Simulation summary

Formula  Symmetry  Theory  Remark  Bulk modulus [GPa]
AlB$_4$N$_5$  I-4m2  DFT (PBEsol)  -  335
Ba2PbSnSe3S  Pm  HSE06 hybrid DFT  -  31
La2Ru2GeSi  P4mm  DFT (PBEsol)  -  80
ordered W$_{0.5}$Mo$_{0.5}$Pt$_2$  P4/mmm  DFT (PBEsol)  -  291
Co-Al compound CoAl$_2$  Fm-3m  HISS  -  134
Ti$_4$N$_2$AsSb  P-6m2  SevenNet-l3i5 (machine-learned potential)  doubtful: it relaxed to a cell whose proportions differ from the given one's by over 8%  134
NiCu2Pt  P4/mmm  DFT (PBEsol)  -  214
scandium niobium oxide (ScNbO$_4$)  F-43m  DFT (PBEsol)  -  77
Al$_8$P$_4$As$_3$Sb  P3m1  GFN1-xTB (tight binding)  -  69
NaCaCdInBr$_6$  R3  HSE06 hybrid DFT  -  23
FrCsAgInCl6  F-43m  DFT (PBEsol)  -  32
Ba2Sr2P2O  I4/mmm  DFT (PBEsol)  -  51